| Compound | Symmetry | Functional | Result |
|---|---|---|---|
| K2PuI4Br2 | C2/m | r²SCAN+rVV10 | mh* along b 0.61 m_e; valence-band hole effective mass at an angle of 3° to c 1.4 m_e; valence-band hole effective mass at an angle of 3° to the reciprocal axis a* 11 m_e |
| K2Fe(PO4)2 | P-3 | r²SCAN+U | basal-plane hole effective mass 30 m_e; mh* along c 22 m_e |
| CuTeF6 | C2/c | DFT-r2SCAN | mh at 23° to [100] 1.2 m_e; m*h (∥ [101]) 4.8 m_e; mh* along b 7.8 m_e |
| BaCN2 | P3121 | DFT-r2SCAN | basal-plane hole effective mass 4.4 m_e; mh* along c 4.6 m_e |
| Sr2AgBiO6 | P21/c | DFT-r2SCAN | mh* along b 3.4 m_e; mh at 10° to [100] 4.2 m_e; hole effective mass at 10° from the normal to the ab plane 12 m_e |
| K2Sr2PuO6 | C2/m | DFT-r2SCAN | effective mass of holes in a direction inclined at 13° to [10−1] 9.5 m_e; effective mass of holes in a direction inclined at 11° to [101] 24 m_e |
| AgRuO3 | R-3c | DFT-r2SCAN | basal-plane hole effective mass 1.1 m_e; mh* along c 2.9 m_e |
| SrZn2Br6 | C2/c | r²SCAN+rVV10 | hole eff. mass (a direction) 1.5 m_e; mh* (⊥ ab plane) 7.6 m_e; mh* along b 16 m_e |
| SrLaON | Pmma | DFT-r2SCAN | hole eff. mass (a direction) 0.24 m_e; mh* along b 7.3 m_e |
| CdTl2SnPo4 | I-42m | r²SCAN+rVV10 | basal-plane hole effective mass 0.27 m_e; mh* along c 1.2 m_e |
| CmIBr2 | C2/m | r²SCAN+rVV10 | effective mass of holes in a direction inclined at 3° to [101] 0.53 m_e; mh* along b 2.2 m_e; m*h (∥ [10−1]) 4.8 m_e |
| TlBeInF4 | P21/m | DFT-r2SCAN | mh* along b 0.27 m_e; valence-band hole effective mass at an angle of 5° to c 1.4 m_e; valence-band hole effective mass at an angle of 5° to the reciprocal axis a* 4.8 m_e |
| LiCdRuF6 | P-31c | DFT-r2SCAN | basal-plane hole effective mass 15 m_e; mh* along c 26 m_e |
| Ca2Al2SiO7 | P-421m | DFT-r2SCAN | basal-plane hole effective mass 8.3 m_e; mh* along c 3.1 m_e |
| Cs4CdCl6 | R-3c | r²SCAN+rVV10 | basal-plane hole effective mass 11 m_e; mh* along c 16 m_e |
| Cs2Ce2TeS3 | P3m1 | r²SCAN+rVV10 | basal-plane hole effective mass 27 m_e |
| Li3MnF5 | P-1 | r²SCAN+U | mh at 2° to [100] 37 m_e; hole effective mass mh* at 15° from the b* axis 49 m_e |
| Nb2S9 | P-1 | r²SCAN+rVV10 | hole effective mass at 40° from the normal to the ab plane 2.3 m_e; effective hole mass along a direction 14 degrees from the crystallographic b axis 3.7 m_e; mh at 39° to [100] 9.4 m_e |
| CsMn2V2O7Cl | Pma2 | r²SCAN+U | mh* along b 5.3 m_e; mh* along c 5.8 m_e |
| Ce4NpO10 | I4/mmm | DFT-r2SCAN | basal-plane hole effective mass 4.3 m_e |
| TlRhVCl6 | P312 | r²SCAN+U+rVV10 | basal-plane hole effective mass 13 m_e; mh* along c 2.6 m_e |
| Rb4TeS | P4/mmm | r²SCAN+rVV10 | basal-plane hole effective mass 6.4 m_e; mh* along c 8.3 m_e |
| SrVMoO6 | P1 | r²SCAN+U | effective mass of holes in a direction inclined at 7° to [110] 8.3 m_e; effective mass of holes in a direction inclined at 7° to [1−10] 24 m_e; hole effective mass at 7° from the normal to the ab plane 46 m_e |
| CsNp(SO4)2 | P21/c | DFT-r2SCAN | valence-band hole effective mass at an angle of 26° to the reciprocal axis a* 21 m_e |